First-principles data

Compound, System, Method, Result
disilicon dinitride oxide, "Si primary knock-on atom (PKA), sinoite structure, axes c < b < a, bonded to 3 N and 1 O, 200-atom cell at 0 K, kicked along [-1 0.3 -0.33], 23° from pointing at a bonded neighbour, on a line that passes 0.6 Å from the O atom 1.5 Å ahead", r2SCAN molecular dynamics, maximum PKA displacement at a recoil energy of 11.9 eV 0.76 Å; maximum PKA displacement at a recoil energy of 17.2 eV 1.01 Å; maximum PKA displacement at a recoil energy of 20.6 eV 1.21 Å; maximum PKA displacement at a recoil energy of 24.8 eV 1.57 Å; maximum PKA displacement at a recoil energy of 29.7 eV 2.10 Å; maximum PKA displacement at a recoil energy of 32.6 eV 3.15 Å
BN, "recoiling N atom, hexagonal BN structure, bonded to 3 B, 192-atom cell at 0 K, at r2SCAN+rVV10's lattice, kicked about 3° off [-1010], 3° from pointing at a bonded neighbour, on a line that passes 0.1 Å from the B atom 1.4 Å ahead", r2SCAN molecular dynamics, maximum PKA displacement at a recoil energy of 11.9 eV 0.51 Å; maximum PKA displacement at a recoil energy of 17.2 eV 0.59 Å; maximum PKA displacement at a recoil energy of 20.6 eV 0.62 Å; maximum PKA displacement at a recoil energy of 24.8 eV 0.66 Å; maximum PKA displacement at a recoil energy of 29.7 eV 0.70 Å; maximum PKA displacement at a recoil energy of 35.7 eV 0.81 Å